First-principles data

amorphous In-Ga mixed oxide with a molar In-to-Ga ratio of 1:2, O atom (bonded to 1 In and 2 Ga; 2.72 Å from the defect) at interstitial H (charge -1; as H on metal; nearest metals Ga at 1.6 Å, Ga at 2.2 Å, Ga at 2.6 Å, In at 2.8 Å and Ga at 3.1 Å) by LAK on r²SCAN geometries (remark: such values missed their lab check; a learned potential made the glass; usually not the lowest form at this charge) → C_Q (e²qQ/h) of ¹⁷O -4.47 MHz